Simulation summary

Be4 Cs1 P3 (P4/mmm); DD-r²SCANH; calculated smallest direct gap 1.854 eV
Ti3Pd5 (P4/mmm), -1.6% biaxial strain in the (110) plane; HSE06 hybrid DFT (remark: doubtful: the k-mesh, or the interpolation on it, may be too coarse); density of states within about 0.2 eV of the Fermi level 0.393 states/eV per atom